Crystal  Symmetry  System  experiment  Method  Remark  Result
ScAg8  I4/mmm  -  -  hybrid DFT (HSE06)  -  mean density of states in a window of roughly ±0.4 eV centred on E$_F$ 0.393 states/eV per atom
ZnCuOS(11-20)  #156  10.0 Å slab  -  DFT (LDA)  -  surface energy per unit area 0.9 J/m^2
Cr$_2$Ti$_2$Li$_2$NaKSe$_8$  #12  -  -  DFT (PBEsol)  -  average volume per atom 20 Å³/atom
ε-molybdenum trioxide  -  Mo-site Y (Y$_{\mathrm{Mo}}$), 1 of 8 replaced  undoped MoO3 (Pnma): band gap = 2.9 eV (direct)  DD-r²SCANH  -  calculated largest energy gap near the Fermi level 3.372 eV; calculated HOMO-LUMO energy gap ΔE$_{HL}$ 3.372 eV; total magnetization of the cell 3 μ_B; maximum local spin moment 1.663 μ_B
FeRuCaSi$_2$  #119  Fe-site Mo (Mo$_{\mathrm{Fe}}$), 1 of 5 replaced  -  DFT (PBEsol)  -  mean density of states in a window of roughly ±0.4 eV centred on E$_F$ 0.777 states/eV per atom
Rh$_4$SrP$_3$  #123  P-site Se (Se$_{\mathrm{P}}$) (4-fold site), 1 of 12 replaced  -  hybrid DFT (HSE06)  -  ΔE$_{sub}$ 0.7 eV
Fe$_2$MnTi$_3$  #123  -  -  HISS  -  mean density of states in a window of roughly ±0.4 eV centred on E$_F$ 0.223 states/eV per atom; DOS spin polarization near E$_F$ -41.73 %; maximum local spin moment 1.246 μ_B
Hf2NbAl  Cmcm  (010) surface, 4.9 Å film  -  DFT (r2SCAN)  -  avg. NN distance r$_{NN}$ 2.782 Å; extent of the slab's atomic coordinates along the surface normal 3.168 Å; minimum interatomic distance 2.751 Å
ordered Ta$_{0.25}$Nb$_{0.75}$Fe$_2$  #160  Fe-site Al (Al$_{\mathrm{Fe}}$) (site 2 of 4), 1 of 32 replaced  -  DFT (PBEsol)  -  mean density of states in a window of roughly ±0.4 eV centred on E$_F$ 1.298 states/eV per atom; DOS spin polarization near E$_F$ -4.93 %; total magnetization of the cell 28.05 μ_B; maximum local spin moment 1.188 μ_B
SiBiTe$_3$  #162  two-dimensional crystal, 2 layers thick  -  r²SCAN+D3(BJ)  -  cleaving energy 0.3 J/m^2
Ta$_2$Bi$_4$O$_{11}$  #2  -  -  hybrid DFT (HSE06)  -  calculated largest energy gap near the Fermi level 4.126 eV; calculated HOMO-LUMO energy gap ΔE$_{HL}$ 4.126 eV
CrAs2  Pnn2  neutral O interstitial, 36-atom cell  -  PBEsol+DMFT  -  largest lasting magnetic moment of any d shell in the paramagnetic regime 2.762 μ_B; maximum equal-time d-shell moment 3.100 μ_B
InRu$_3$Nb$_2$  #123  -  -  PET-OMAD-S (machine-learned potential)  -  single-crystal elastic constant C44 81.74 GPa; Poisson's ratio (Hill) 0.349; longitudinal wave speed c$_L$ in a polycrystal 5.271 km/s; isotropic aggregate V$_S$ 2.539 km/s; Debye temperature from elastic constants 339.3 K
Cu$_5$PdBaP$_2$  #123  neutral P-site vacancy (V$_{\mathrm{P}}$), 36-atom host supercell, chemical potentials taken from the elemental phases  -  r²SCAN+SOC  doubtful: it includes the strain energy of another functional's geometry  formation energy E$_f$ 2.2 eV
ordered InAs$_{0.5}$Sb$_{0.5}$(110)  #26  11.6 Å slab  -  DFT (r2SCAN)  -  E$_{vac}$ − E$_{CBM}$ 4.1 eV
Ti$_2$V$_2$O$_7$(010)  #2  15.0 Å slab  -  r²SCAN+rVV10  -  ionisation energy 5.5 eV
AlGa$_3$La$_3$  #2  neutral Al-site vacancy (V$_{\mathrm{Al}}$), 28-atom host supercell, chemical potentials taken from the elemental phases  -  hybrid DFT (HSE06)  doubtful: it includes the strain energy of another functional's geometry  formation energy E$_f$ 1.8 eV
Zn$_7$S$_5$Te$_2$  #8  neutral S self-interstitial (S$_{\mathrm{i}}$), 28-atom host supercell, chemical potentials taken from the elemental phases  -  DFT (PBEsol)  doubtful: it relaxed to a cell whose proportions differ from the given one's by over 8%  formation energy E$_f$ 1.7 eV
InAl3As3Sb  R3m  (11-20) surface, 4.2 Å film  -  DFT (PBEsol)  -  ionisation energy 5.4 eV
Y5Sc3As2P6  R-3m  -  -  DFT (r2SCAN)  -  compression modulus 91 GPa
ZrYP$_2$(10-10)  #166  8.8 Å slab  -  r²SCAN+D3(BJ)  -  work function Φ 3.9 eV
InAuMg$_2$  #123  neutral B in an interstitial position (B$_{\mathrm{i}}$), 32-atom host supercell, chemical potentials taken from the elemental phases  -  DFT (r2SCAN)  -  formation energy E$_f$ 2.2 eV
TiPtAu  I4mm  -  -  PET-MAD-S 1.6 (machine-learned potential)  -  lowest q = 0 optical phonon frequency ν$_{opt}$ (minus sign if imaginary) 102.7 cm⁻¹
ZrBrCl  -  neutral Cl vacancy in a sheet, 36-atom cell  -  DFT (PBEsol)  -  ionisation energy 4.1 eV